Simulation summary

GaAl6P6As [R3m], neutral P vacancy (site 2 of 6), 42-atom cell
functional: SOGGA
remark: doubtful
theoretical widest gap in the density of states around EF: 0.230 eV

CaPbSn2Te3S [C2/m]
functional: DFT-r2SCAN
effective mass of electrons: 0.22 m_e